* Cs2MgHgCdTe4 (I222, no. 23): r2SCAN+rVV10 density 5.46 g/cm³, energy above competing phases 2 meV/atom, cohesive energy 2.62 eV/atom
* Bi2MoO6 (Aea2, no. 41): HSE06 calculated band gap 3.51 eV [expt.: Bi2MoO6 (Pca21): optical gap = 2.66 eV (powder, diffuse reflectance Tauc plot)]
* alpha-zinc orthovanadate: r2SCAN formation energy -2.15 eV/atom
* Ruddlesden-Popper Sr3Mn2O7: derived from displacements and Berry phases for the dielectric response (r2SCAN) lowest polar vibration 185 cm⁻¹